DFT results

MgNi2O4 [I4_1/amd]
functional: r²SCAN
maximum site-projected spin moment: 0.871 μ_B

Sn3S2Se4 [C2/m], freestanding sheet, 2 layers
functional: r²SCAN+D3(BJ)
calculated bandgap energy: 1.1 eV

Cu6Al [R-3m], (11-20) surface, 3.9 Å film
functional: r²SCAN+D3(BJ)-ATM
DOS near E_F (about ±0.2 eV): 0.363 states/eV per atom

ordered AgCl0.5Br0.5(100) surface [Fmm2], 11.2 Å film
functional: HSE06
surface energy: 0.1 J/m^2